{"compound": "YNi2In4", "space_group": "I4/mmm", "method": "SevenNet-l3i5 (machine-learned potential)", "ΔEf [eV atom⁻¹]": -0.11}
{"compound": "IrCuAl4", "space_group": "I422", "method": "PET-OMat-S (machine-learned potential)", "volume per atom [Å³ per atom]": 15.5}
{"compound": "TaNbPt", "space_group": "Fmmm", "method": "DFT-LDA", "remark": "doubtful: it includes the strain energy of another functional's geometry", "ΔEf [eV atom⁻¹]": -0.39}
{"compound": "A15 Fe", "space_group": "Pm-3n", "experiment": "Fe (fcc, Fm-3m): ordered moment = 0.7 μB (for Fe, metastable fcc phase)", "method": "r2SCAN meta-GGA", "density of states N(E) averaged over approximately EF ± 0.4 eV [states/eV per atom]": 0.684, "spin polarization ratio near the Fermi energy [%]": -62.07, "highest zone-center phonon frequency of the computed cell [cm-1]": 384.9, "highest spin moment of any atom [μB]": 2.819}
{"compound": "SrMn2Sb2", "space_group": "P-3m1", "system": "-2% biaxial strain in the (0001) plane", "method": "AM05", "remark": "not the ground state", "density of states N(E) averaged over approximately EF ± 0.2 eV [states/eV per atom]": 1.227, "spin polarization ratio near the Fermi energy [%]": -53.00, "highest spin moment of any atom [μB]": 3.072}
{"compound": "KLaTi2O6", "space_group": "Imm2", "method": "BEEF-vdW", "volume per atom [Å³ per atom]": 12.4}
{"compound": "K2LiScI2Br4", "space_group": "I4/m", "system": "under biaxial strain of +1.5% in the (110) plane", "method": "r2SCAN meta-GGA", "unit-cell parameter a [Å]": 7.364, "cell parameter along the c axis [Å]": 12.08, "theoretical density [g/cm3]": 3.568, "mean nearest-neighbor separation [Å]": 2.892, "min. Li–1NN distance [Å]": 2.681, "maximum first-shell Li–neighbour separation r_max [Å]": 3.097}
{"compound": "MgCa2F6", "space_group": "P-31m", "system": "+3% axial strain in the [0001] direction", "method": "HSE06 hybrid DFT", "calculated lowest direct band-gap energy E_dir [eV]": 9.122}